Computed values

AuIn2Sn2 (C2/c) by PET-OMat-S (machine-learned potential) (remark: without LO-TO splitting) → highest zone-center phonon 131 cm-1
rock-salt TaC (Fm-3m) by r2SCAN (remark: without LO-TO splitting) → highest zone-center phonon 541 cm-1
Sn2NS (P4/mmm) by PET-MAD-S 1.6 (machine-learned potential) (remark: without LO-TO splitting) → highest zone-center phonon 215 cm-1
KBiO2 (P4mm) by PBE+D3(BJ) (remark: without LO-TO splitting) → highest zone-center phonon 313 cm-1
NaAuHg (P-6m2) by PBE (remark: without LO-TO splitting) → highest zone-center phonon 137 cm-1
Pb2SSe (R-3m), at 4.5 GPa by PET-OMat-S (machine-learned potential) (remark: without LO-TO splitting) → highest zone-center phonon 202 cm-1
Al4TeSe2S (P3m1) by MACE-MPA-0+D3(BJ) (machine-learned potential) (remark: without LO-TO splitting) → highest zone-center phonon 417 cm-1
WSiC2 (P3m1) by PET-MAD-S 1.6 (machine-learned potential) (remark: without LO-TO splitting) → highest zone-center phonon 832 cm-1
MgCdZnO3 (P3m1) by SevenNet-0 (machine-learned potential) (remark: without LO-TO splitting) → highest zone-center phonon 507 cm-1
SnSi3C2Ge2 (Amm2) by PET-OMat-S (machine-learned potential) (remark: without LO-TO splitting) → highest zone-center phonon 728 cm-1
SrCaF4 (R-3m), +1.5% biaxial strain in the (0001) plane by PBE (remark: without LO-TO splitting) → highest zone-center phonon 321 cm-1
CdGeCO (P3m1) by PBEsol (remark: without LO-TO splitting) → highest zone-center phonon 626 cm-1